First-principles data

| Compound | Symmetry | Method | Volume [Å³ per atom] |
|---|---|---|---|
| copper palladium bromide (CuPd2Br6) | C2/c, no. 15 | r2SCAN+U+rVV10 | 26 |
| Ca2RhBi2 | C2/m | r2SCAN+rVV10 | 27 |
| lanthanum platinum germanide (LaPtGe) | P-6m2, no. 187 | r²SCAN | 23 |
| manganese rhodium selenide (Mn2RhSe4) | C2/m, no. 12 | r²SCAN | 19 |
| RbAg2TaBr8 | P-1 | r2SCAN+rVV10 | 32 |
| C12H8Br2N4Ni | P-1, no. 2 | r2SCAN+rVV10 | 12 |
| Mg-In-Bi compound MgIn2Bi | P4/mmm, no. 123 | r2SCAN+rVV10 | 26 |
| barium iron hydride (BaFe2H6) | P6/mmm, no. 191 | r²SCAN | 10 |
| cesium copper chloride (CsCu4Cl7) | Pmn2_1, no. 31 | r2SCAN+U+rVV10 | 24 |
| AsBa4Br2Se | P2/m, no. 10 | r2SCAN+rVV10 | 37 |
| FeGeH2Pu | Cmcm, no. 63 | r²SCAN | 12 |
| Ca-Ir-Ga compound Ca2Ir3Ga | R-3m, no. 166 | r²SCAN | 18 |
| Mg-Ga-Al compound Mg3Ga4Al2 | C2/m, no. 12 | r²SCAN | 19 |
| Sc-Zr-Ru-Bi compound Sc3Zr3RuBi2 | P-62m, no. 189 | r²SCAN | 23 |
| F11SrTe2 | Ibam, no. 72 | r²SCAN | 17 |
| CsF6SbSn | P3, no. 143 | r²SCAN | 21 |
| Ni-Cu compound NiCu3 | Pmmm, no. 47 | r²SCAN | 11 |
| cesium silver plutonium bromide (Cs2AgPuBr6) | P-3m1, no. 164 | r2SCAN+rVV10 | 35 |
| KAgSbSe3 | P21/m | r2SCAN+rVV10 | 27 |
| Fe-Ni-Pd compound Fe2NiPd9 | P4/mmm, no. 123 | r²SCAN | 14 |
| C14H11N3S | C2 | r2SCAN+rVV10 | 10 |
| KAg2SnBr8 | P-1 | r2SCAN+rVV10 | 30 |
| CrTi3Sn2(PO4)6 | R3 | r2SCAN+U | 13 |
| Ba-Sr-In compound Ba2Sr2In3 | R-3m, no. 166 | r²SCAN | 41 |
| GeRbTe3V | P2_1/m, no. 11 | r2SCAN+rVV10 | 32 |
| potassium copper protactinium selenide (KCuPaSe3) | Cmcm, no. 63 | r2SCAN+rVV10 | 26 |
| barium rhodium germanide (Ba2Rh4Ge5) | Cmcm, no. 63 | r²SCAN | 20 |
| cesium copper technetium iodide (CsCu2TcI8) | C2/m, no. 12 | r2SCAN+U+rVV10 | 36 |
| Y-Rh-Zn compound Y4RhZn3 | P4/mmm, no. 123 | r²SCAN | 22 |
| lanthanum bismuth antimonide (LaBiSb) | Cmcm, no. 63 | r2SCAN+rVV10 | 31 |
| Ca-Au-Zn compound CaAu2Zn2 | I4/mmm, no. 139 | r²SCAN | 20 |
| La2MnNi3Sb4 | P-4m2 | r²SCAN | 21 |